Calculated properties

[PBEsol+D3] Cu3K2CsSb2 [R-3m], neutral Va_Cs, supercell size: 32 atoms, reference: pure elements (remark: doubtful: it includes the strain energy of another functional's geometry): E_form = 2.63 eV
[r2SCAN+rVV10] Al3Ni2Sc [P6_3/mmc], neutral Va_Al (4-fold site), supercell size: 48 atoms, reference: pure elements: E_form = 1.90 eV
[PET-OMAD-S (machine-learned potential)] AuCu3La2As4 [P-4m2], neutral As_Cu (4-fold site), supercell size: 40 atoms, reference: pure elements: E_form = 1.43 eV
[DFT (r2SCAN)] Mg5Zn4Al4 [P-1], neutral Al-on-Zn antisite, 26-atom cell, from the pure elements: E_form = 0.41 eV
[DFT (r2SCAN)] TaNbCu3Al3 [P4mm], neutral Cu vacancy (next to 4 Al, 4 Cu and 4 Nb), 32-atom cell, from the pure elements: E_form = 1.44 eV
[DFT (r2SCAN)] Zn2AcPN4 [I-42m], neutral Va_P, supercell size: 32 atoms, reference: pure elements: E_form = 11.85 eV
[DFT (LDA)] ordered Ga0.75Al0.25As0.5Sb0.5 [C2], neutral Al_Sb, supercell size: 48 atoms, reference: pure elements (remark: doubtful: it includes the strain energy of another functional's geometry): E_form = 1.75 eV
[rVV10] InSbCl6 [P312], neutral O_i, supercell size: 24 atoms, reference: pure elements: E_form = 0.38 eV